Computed values

ωB97M-V//r2SCAN+rVV10 gives the reaction O-[C3H9Si]* + HfCp2Me2 → O-Hf(C5H5)2Me* + [C3H9Si]Me (HfCp2Me2 = bis(cyclopentadienyl)dimethylhafnium) at a full inhibitor layer of (dimethylamino)trimethylsilane (bound by SiMe3(NMe2) + H* → SiC3H9* + C2H7N; 2.5 per nm²), less one molecule per cell, on amorphous HfO2 with 6.7 OH per nm² (1.19 nm² cell) (remark: not checked against measurements; a higher saddle may lie on the way; an unconfirmed saddle; one patch of a glass that a learned potential made) an ETS relative to the separated reactants of 2.08 eV and a barrier height measured from the adsorbed state of 3.33 eV. optB88-vdW//r2SCAN+rVV10 predicts that the reaction Mo(NtBu)2(NMe2)2 → Mo(NtBu)(NMe2)2* + NtBu* (Mo(NtBu)2(NMe2)2 = bis(tert-butylimido)bis(dimethylamido)molybdenum) at a full inhibitor layer of 3-hexyne (bound by hexyne → C6H9* + ½ H2; 3.4 per nm²), less one molecule per cell, on bare W(110) (1.48 nm² cell) (remark: not checked against measurements; from a constrained structure, not a true saddle) has an ETS relative to the separated reactants of 3.80 eV, a barrier height measured from the adsorbed state of 4.95 eV and a change in transition-state energy on inhibition, inhibited minus uninhibited, most favourable site on each surface of 8.29 eV. r2SCAN+rVV10 gives the reaction [C4H7O]* + MoO2Cl2 → Cl* + [C4H7O]MoO2Cl* at a full inhibitor layer of butanal (bound by butanal → C4H7O* + ½ H2; 5.6 per nm²) on TiN(100) (clean surface) (1.78 nm² cell) (remark: not checked against measurements; the top may be a constrained point on the way into the layer) an ETS relative to the separated reactants of 0.42 eV. rev-vdW-DF2//r2SCAN+rVV10 predicts that the reaction Mo(cht)(CO)3 → Mo(cht)(CO)2* + CO (Mo(cht)(CO)3 = tricarbonyl(cycloheptatriene)molybdenum) at a full inhibitor layer of bis(dimethylamino)dimethylsilane (bound by SiMe2(NMe2)2 + H* → SiC4H12N* + C2H7N; 2.1 per nm²), less one molecule per cell, on amorphous SiO2 with 4.1 OH per nm² (1.45 nm² cell) (remark: not checked against measurements; a lower path may exist; an unconfirmed saddle; one patch of a glass that a learned potential made; the reference layer relaxed to a lower form; the slab has a lower form) has an ETS relative to the separated reactants of 1.18 eV, a barrier height measured from the adsorbed state of 1.90 eV and a change in transition-state energy on inhibition, inhibited minus uninhibited, most favourable site on each surface of 0.35 eV.